First-principles data

[DFT (r2SCAN)] WTe₂ (tungsten telluride), S_Te in a sheet, 1 of 24 replaced (remark: doubtful): ionization potential = 4.9 eV
[PBEsol+DMFT] Ca-Ni compound CaNi₃ in R3̄m: maximum long-time d-shell magnetic moment in the paramagnetic phase = 0.249 μ_B, largest instantaneous d-shell magnetic moment = 0.983 μ_B, ratio of the quasiparticle effective mass to the band mass = 1.937
[rVV10] PtS₄F in P1̄, O_F, 1 of 4 replaced (remark: doubtful): total spin magnetic moment of the cell = 0.333 μ_B, maximum local spin moment = 0.043 μ_B
[DFT (r2SCAN)] Ni-Au-Zn compound Ni₆AuZn₅ in P2/m, (001)-oriented surface, 6.2 Å thick (remark: doubtful: the cell's symmetry or starting geometry may have kept it from a lower structure): surface energy per unit area = 1.8 J m-2
[DFT (r2SCAN)] ScCuSSe in C2/m, (001)-oriented surface, 11.7 Å thick: computed direct band gap = 1.226 eV
[DFT (LDA)] WAlO4 in Cmmm, (010) surface, 13.3 Å film: electron work function = 5.5 eV
[DFT (LDA)] Mg-Pd-Ga compound MgPd₂Ga in Fm3̄m, Ga_Mg⁰, 32 atoms per supercell: D(E) averaged from about 0.4 eV below to about 0.4 eV above EF = 0.389 states/eV per atom
[DFT (r2SCAN)] NdAl₂Ge₂ (neodymium aluminum germanide) in P3̄m1: formation energy from the elements = -0.5 eV per atom